Task: estimate the DFT-PBE result for neutral V_O in MgO (Mg-rich case, periodic cell with 54 atoms) (remark: doubtful: it includes the strain energy of another functional's geometry).
Answer: defect formation energy 1.61 eV

Q: What does PW91 give for InAlNSb (R3m)?
A: The calculated band gap is 0.00 eV.